DFT results

| crystal | symmetry | case | method | result |
|---|---|---|---|---|
| La2Rh3Zn | R-3m | neutral Rh vacancy, 24-atom cell | HSE03 | density of states within about 0.4 eV of the Fermi level 0.406 states/eV per atom |
| ZrSc7Pt4Zn2 | C2/m, #12 | close pair | r²SCAN | shortest distance between the two Zr atoms 3.258 Å |